{"compound": "CaAsPN4", "space_group": "Cc", "method": "r2SCAN", "hole conductivity effective mass (directional harmonic mean) [m_e]": 1.657, "highest phonon frequency at q = 0 for the cell used in the calculation [cm^-1]": 1058, "CaP2N4–CaAs2N4 mixing energy (Cc endmembers as reference) [meV per atom]": 11.55}
{"compound": "RhPtAl2", "space_group": "I4/mmm", "method": "HSE06", "density of states within about 0.2 eV of the Fermi energy [states/eV per atom]": 0.194, "mean carrier speed at the Fermi energy [10⁵ m/s]": 11.27}
{"compound": "Al6PAs5", "space_group": "P-4m2", "method": "LDA", "conduction-band effective mass [m_e]": 0.31}
{"compound": "niobium molybdenum sulfide (Nb3MoS8)", "space_group": "R3m", "method": "rVV10", "ΔH_f [eV atom⁻¹]": -1.11}
{"compound": "magnesium cadmium zinc selenide (MgCdZn2Se4)", "space_group": "Amm2", "method": "r2SCAN", "ΔH_f [eV atom⁻¹]": -0.96}
{"compound": "Nb2MoPd intermetallic", "space_group": "P4/mmm", "method": "HISS", "theoretical band gap [eV]": 0.00}
{"compound": "defect stannite zinc gallium selenide", "method": "r2SCAN", "⟨ε_∞⟩": 6.829, "static refractive index n(0) averaged over directions": 2.613}
{"compound": "yttrium thallium selenide (YTlSe2)", "space_group": "P6_3/mmc", "system": "biaxial ε_∥ = +1%, (0001) plane", "method": "r2SCAN", "strain perpendicular to the (0001) plane [%]": -0.706}
{"compound": "LuZrPSe", "space_group": "R3m", "system": "constrained to the ScZrPSe lattice", "method": "PBEsol", "density of states within about 0.2 eV of the Fermi energy [states/eV per atom]": 0.277, "mean carrier speed at the Fermi energy [10⁵ m/s]": 3.616, "direction-averaged Drude plasma frequency [eV]": 2.384, "basal-plane Drude plasma energy ħω_p [eV]": 2.632, "bare c-axis plasma frequency ω_p,c [eV]": 1.787, "orientationally averaged ρλ figure of merit [10⁻¹⁶ Ω m²]": 41.59}
{"compound": "cadmium magnesium telluride (Cd4MgTe5)", "space_group": "I-4m2", "method": "PET-OMAD-S (machine-learned potential)", "VRH shear modulus G [GPa]": 12.38, "Young's modulus (Voigt–Reuss–Hill average) [GPa]": 33.59, "C11 [GPa]": 59.60, "C12 [GPa]": 23.70, "C13 [GPa]": 34.17, "C33 [GPa]": 48.70}
{"compound": "YPb2SbO6", "space_group": "C2/m", "system": "+4.5% shear deformation between [001] and [010]", "method": "r2SCAN", "remark": "without LO-TO splitting", "ω_max(Γ) [cm^-1]": 743}
{"compound": "magnesium cadmium oxide (MgCdO2)", "space_group": "R-3m", "system": "+2% (0001) biaxial strain, out-of-plane dimension fixed", "method": "mBEEF", "strain energy per atom [meV per atom]": 8.731, "⟨σ_∥⟩ (tension positive) [GPa]": 6.294}